Computed values

We ran HSE06 on RuRb2I2Cl4 [C2/m] and found that its calculated band gap is 1.39 eV.
We ran r2SCAN on Na3CeSc3Se8 [R-3m] and found that its r2SCAN gap without SOC is 1.07 eV.
When Sr2Rh4CuSn3 [P-4m2] is calculated with r2SCAN, the ρλ along the worst axis is 33.7 ×10⁻¹⁶ Ω m².
When AlBa2SbTe5 [Pnma] is calculated with HSE06, the calculated band gap is 2.04 eV.